Calculated properties

1. bare, unpassivated (100) TiN, surface Ti atom (bonded to 5 N, and to Cl of the adsorbate; level with the adsorbate-free surface's top heavy atom; one of 5 alike) beside the adsorbed product of the step MoCl5 → MoCl4* + Cl*, surface concentration Γ = 0.86 nm⁻²: PBEsol ΔSCF on r2SCAN+rVV10 geometries (remark: its lab check passed, but had no case like this; its calibration, in a metal, may not carry over; the product may have lower forms) Ti 2p3/2 BE (vs. EF, one-point calibration to experiment) 454.88 eV